| formula | symmetry | method | result |
|---|---|---|---|
| Mn3OF5 | P-1, triclinic | r2SCAN+U | magnetic moment at the O site -0.08 μB |
| Mn2Co2NiIrAl2 | P-4m2 | DFT-r2SCAN | magnetic moment at the Mn site 3.29 μB; magnetic moment at the Ni site 0.61 μB; magnetic moment at the Ir site 0.08 μB; magnetic moment at the Al site -0.08 μB |
| Co-Pt-Zn compound Co2Pt3Zn | P4/mmm, tetragonal | DFT-r2SCAN | magnetic moment at the Co site 2.23 μB |
| thallium actinium protactinium sulfide (Tl2Ac2PaS6) | C2/m, monoclinic | r2SCAN+rVV10 | magnetic moment at the Pa site 0.90 μB |
| Pb3CuGe5O14 | C2/c, monoclinic | DFT-r2SCAN | magnetic moment at the Cu site 0.68 μB |
| actinium neptunium oxide (AcNpO4) | C2/c, monoclinic | DFT-r2SCAN | magnetic moment at the Np site 1.78 μB |
| Fe-Co compound FeCo3 | P4/mmm, tetragonal | DFT-r2SCAN | magnetic moment at the Fe site 3.02 μB |
| potassium sodium uranium telluride (K3NaU2Te6) | C2/m, monoclinic | r2SCAN+rVV10 | magnetic moment at the U site 2.24 μB |